Calculated properties

alpha-sodium aluminum dioxide; r2SCAN; distance between the nearest aluminum and oxygen atoms 1.93 Å; distance between the nearest sodium and oxygen atoms 2.33 Å
Cu₂P₇ in #12; r2SCAN; P–P nearest-neighbor distance 2.18 Å; distance between the nearest copper and phosphorus atoms 2.25 Å
TiPdPtAu in #119; r2SCAN; distance between the nearest palladium and gold atoms 2.79 Å; distance between the nearest titanium and palladium atoms 2.79 Å; distance between the nearest titanium and platinum atoms 2.79 Å
Sr3P2S8 in R-3c; r²SCAN+rVV10; distance between the nearest phosphorus and sulfur atoms 2.04 Å; distance between the nearest strontium and sulfur atoms 2.94 Å
KFeF₃ (potassium trifluoroferrate(II)) in #65; r²SCAN+U; distance between the nearest iron and fluorine atoms 2.05 Å; distance between the nearest potassium and fluorine atoms 2.84 Å
Ba₂PtO₃ in #71; r2SCAN; distance between the nearest platinum and oxygen atoms 2.04 Å; distance between the nearest barium and oxygen atoms 2.65 Å
NiFe₂Se₄ in #12; r2SCAN; distance between the nearest iron and selenium atoms 2.41 Å; distance between the nearest nickel and selenium atoms 2.48 Å
CaCoF₅ in #15; r²SCAN+U; distance between the nearest cobalt and fluorine atoms 1.83 Å; distance between the nearest calcium and fluorine atoms 2.24 Å
BaZr(AsO₄)₂ in #12; r2SCAN; distance between the nearest arsenic and oxygen atoms 1.66 Å; distance between the nearest zirconium and oxygen atoms 2.04 Å; distance between the nearest barium and oxygen atoms 2.79 Å
YScO₂(O₂) in #8; r2SCAN; O–O nearest-neighbor distance 1.46 Å; distance between the nearest scandium and oxygen atoms 2.12 Å; distance between the nearest yttrium and oxygen atoms 2.21 Å
α-sodium monouranate; r2SCAN; distance between the nearest uranium and oxygen atoms 1.92 Å; distance between the nearest sodium and oxygen atoms 2.34 Å
CsSmO₂ in #194; r2SCAN; distance between the nearest samarium and oxygen atoms 2.39 Å; distance between the nearest cesium and oxygen atoms 3.09 Å
P₂TeSe₆ in #146; r²SCAN+rVV10; distance between the nearest phosphorus and selenium atoms 2.19 Å; distance between the nearest tellurium and selenium atoms 2.82 Å
Ni15O28 in P-1; r²SCAN+U; distance between the nearest nickel and oxygen atoms 1.83 Å
TaRuP in #62; r2SCAN; distance between the nearest ruthenium and phosphorus atoms 2.36 Å; distance between the nearest tantalum and phosphorus atoms 2.62 Å
Gd₃NbO₇ in #2; r2SCAN; distance between the nearest niobium and oxygen atoms 1.97 Å; distance between the nearest gadolinium and oxygen atoms 2.22 Å
double perovskite Ba₂ZnReO₆; r2SCAN; distance between the nearest rhenium and oxygen atoms 1.93 Å; distance between the nearest zinc and oxygen atoms 2.13 Å; distance between the nearest barium and oxygen atoms 2.87 Å
Y2CH2 in P-3m1; r2SCAN; distance between the nearest yttrium and hydrogen atoms 2.32 Å; distance between the nearest yttrium and carbon atoms 2.51 Å
Ag₆RhF₁₂ in #148; r2SCAN; distance between the nearest rhodium and fluorine atoms 1.95 Å; distance between the nearest silver and fluorine atoms 2.16 Å
NiBi2 in C2/m; r²SCAN+rVV10; Ni–Ni nearest-neighbor distance 2.61 Å; distance between the nearest nickel and bismuth atoms 2.71 Å
La2YB10O19 in C2; r2SCAN; distance between the nearest boron and oxygen atoms 1.33 Å; distance between the nearest lanthanum and oxygen atoms 2.33 Å; distance between the nearest yttrium and oxygen atoms 2.33 Å
Y₃Mg₂Sb₃O₁₄ in #166; r2SCAN; distance between the nearest antimony and oxygen atoms 1.93 Å; distance between the nearest magnesium and oxygen atoms 2.02 Å; distance between the nearest yttrium and oxygen atoms 2.28 Å
Cd₂Mn₃O₈ in #12; r²SCAN+U; distance between the nearest manganese and oxygen atoms 1.86 Å; distance between the nearest cadmium and oxygen atoms 2.21 Å
BeB₂C₂ in #59; r2SCAN; distance between the nearest boron and carbon atoms 1.54 Å; distance between the nearest beryllium and carbon atoms 1.82 Å